Simulation summary

At the r2SCAN level, an extra Sr atom in organosilicate glass (SiCOH) with CH2 as a quarter of its bridges (charge +2, mean over cells) (remark: the glass is a bond-switching model) shows a Q_Bader(Sr) at the saddle point of the migration path of 1.71 e, a transition-state total magnetic moment for migration of 0 μ_B, a first-neighbor distance of Sr at the saddle point for migration of 2.40 Å and a glass strain energy at the top of the migration barrier of 1.73 eV.
At the r2SCAN level, an extra Sr atom in hydrogenated amorphous silicon nitride (SiN:H) with 20% H (charge 0, mean over cells' lowest sites) (remark: the glass is a bond-switching model; the guest binds to a flaw of the glass in some cells) shows a net Bader charge of Sr of 1.60 e and a total spin magnetic moment of 0 μ_B.
According to r2SCAN+rVV10, one Sr atom on free-standing graphene with a six-atom hole (one ring) whose 6 rim atoms are replaced by O (where it lands) has a net Bader charge of Sr of 1.38 e and a nearest-neighbor Sr–O distance of 2.79 Å.